First-principles data

rhombohedral Sc4Te2SeS (R3m), 2 + 2 superlattice; r²SCAN; volume: 22.0 Å³ per atom
trigonal TaNbPt2Se6Te2 (P3m1), 2 + 2 superlattice; HSE06+D3(BJ); theoretical band gap: 0.00 eV